Calculated properties

[transition-state theory on rev-vdW-DF2//r²SCAN+rVV10] amorphous SiO2 with an OH coverage of 4.1 nm⁻², etch step (*O)3Si(OH) + HCl(g) → (*O)2SiCl(OH) + *OH (HCl breaking the Si-O back bond), site with one Si atom initially bonded to four O atoms (1.59, 1.61, 1.64, 1.65 Å), 1.45 nm² surface cell (remark: r2SCAN+rVV10 missed its lab check on barriers; one patch of a glass that a learned potential made; one site of one small amorphous model; the surface is metastable, as it has a lower form): base-10 logarithm of the forward rate per unoccupied site in s⁻¹, from the gas at 1 Torr, 25 °C = -12.2, base-10 logarithm of the forward rate per unoccupied site in s⁻¹, from the gas at 1 Torr, 250 °C = -6.1, base-10 logarithm of the forward rate per unoccupied site in s⁻¹, from the gas at 1 Torr, 600 °C = -2.8, log10 of the rate constant (s⁻¹) from the adsorbed state at 25 °C = -9.6, log10 of the rate constant (s⁻¹) from the adsorbed state at 250 °C = -0.3, log10 of the rate constant (s⁻¹) from the adsorbed state at 600 °C = 4.7
[transition-state theory on RPBE//r²SCAN+rVV10] Si(111) whose top-layer Si atoms each carry one H, etch step (*Si)GeH2(OH) + HF(g) → *SiH + GeH2F(OH)(g) (HF breaking the last Ge-Si back bond), 1.15 nm^2 surface supercell (remark: r2SCAN+rVV10 missed its lab check on barriers): base-10 logarithm of the forward rate per unoccupied site in s⁻¹, from the gas at 1 Torr, 25 °C = -24.0, base-10 logarithm of the forward rate per unoccupied site in s⁻¹, from the gas at 1 Torr, 250 °C = -12.6, base-10 logarithm of the forward rate per unoccupied site in s⁻¹, from the gas at 1 Torr, 600 °C = -6.4, log10 of the rate constant (s⁻¹) from the adsorbed state at 25 °C = -18.1, log10 of the rate constant (s⁻¹) from the adsorbed state at 250 °C = -5.0